DFT results

r2SCAN gives a disordered solid solution of Rh₀.₅Co₀.₅Ga in Pm3̄m a mean nearest neighbour distances (Co–Ga) of 2.52 Å and a mean nearest neighbour distances (Rh–Ga) of 2.57 Å. r2SCAN gives a disordered solid solution of In₀.₀₃₁B₀.₉₆₉P in F4̄3m a mean nearest neighbour distances (B–P) of 1.97 Å and a mean nearest neighbour distances (In–P) of 2.34 Å. r2SCAN predicts that a disordered solid solution of Bi₀.₇₅Lu₀.₂₅VO₄ in I4₁/a has a mean nearest neighbour distances (Lu–O) of 2.35 Å and a mean nearest neighbour distances (Bi–O) of 2.44 Å. r2SCAN gives a disordered solid solution of GdSc₀.₁₂₅Al₀.₈₇₅O₃ in Pnma a mean nearest neighbour distances (Al–O) of 1.92 Å and a mean nearest neighbour distances (Sc–O) of 2.04 Å. r2SCAN predicts that a disordered solid solution of InAlO₃ in R3̄c has a mean nearest neighbour distances (In–O) of 2.17 Å and a mean nearest neighbour distances (Al–O) of 1.97 Å. r2SCAN+rVV10 predicts that a disordered solid solution of Mg₀.₁₃₃Ge₀.₈₆₇Te in R3m has a mean nearest neighbour distances (Ge–Te) of 3.01 Å and a mean nearest neighbour distances (Mg–Te) of 2.99 Å. r2SCAN+U gives a random alloy of LaTi0.25Cr0.75O3 in Pnma a mean nearest neighbour distances (Ti–O) of 2.03 Å and a mean nearest neighbour distances (Cr–O) of 1.99 Å. r2SCAN+U gives a disordered solid solution of LaY₀.₃₇₅Ti₀.₆₂₅O₃ in Pnma a mean nearest neighbour distances (Ti–O) of 2.08 Å and a mean nearest neighbour distances (Y–O) of 2.23 Å. r2SCAN+U gives a disordered solid solution of CaSc₁.₂₅V₀.₇₅O₄ in P2₁/c a mean nearest neighbour distances (V–O) of 2.06 Å and a mean nearest neighbour distances (Sc–O) of 2.12 Å. r2SCAN predicts that a random alloy of Cr0.5Zn0.5Pt3 in Pm-3m has a mean nearest neighbour distances (Cr–Pt) of 2.75 Å and a mean nearest neighbour distances (Zn–Pt) of 2.76 Å. r2SCAN gives a disordered solid solution of Cu₁.₇₅Ag₀.₂₅ZnSiS₄ in Pc a mean nearest neighbour distances (Ag–S) of 2.50 Å and a mean nearest neighbour distances (Cu–S) of 2.31 Å. r2SCAN+rVV10 predicts that a random alloy of SrMg2Sb1.476As0.524 in P-3m1 has a mean nearest neighbour distances (Mg–Sb) of 2.86 Å and a mean nearest neighbour distances (Mg–As) of 2.72 Å. r2SCAN+rVV10 gives a disordered solid solution of Cr₀.₁₃₃Ge₀.₈₆₇Te in R3m a mean nearest neighbour distances (Ge–Te) of 2.99 Å and a mean nearest neighbour distances (Cr–Te) of 2.90 Å. r2SCAN+U gives a disordered solid solution of CaMg₀.₅Fe₀.₅Si₂O₆ in C2/c a mean nearest neighbour distances (Fe–O) of 2.13 Å and a mean nearest neighbour distances (Mg–O) of 2.08 Å. r2SCAN gives a random alloy of Ge0.619Si0.381O2 in P42/mnm a mean nearest neighbour distances (Ge–O) of 1.88 Å and a mean nearest neighbour distances (Si–O) of 1.80 Å. r2SCAN predicts that a disordered solid solution of Zr₀.₂₅Ti₀.₇₅B₂ in P6/mmm has a mean nearest neighbour distances (Ti–B) of 2.42 Å and a mean nearest neighbour distances (Zr–B) of 2.45 Å.